First-principles data

We ran GGA-PBE on a neutral V(C) center in niobium monocarbide (space group F-43m) (32 atoms per supercell) and found that its density of states within about 0.4 eV of the Fermi energy is 0.545 states/eV per atom.
We ran r2SCAN+D3(BJ)-ATM on GaIn3AlP5 (space group Pm) and found that its calculated electronic band gap is 1.13 eV.
We ran GGA-PBEsol on the (110) facet of Pb2Na3 (space group C2/m) (slab thickness = 15.2 Å) (remark: doubtful: it includes the strain energy of another functional's geometry) and found that its surface formation energy is 0.37 J/m^2.
When N substituting for O (6-fold site) in A-type Y2O3 (space group P-3m1) (16.7% N) is calculated with vdW-DF-C09, the net spin magnetisation per cell is 1 μB and the max. atomic spin moment ms is 0.781 μB.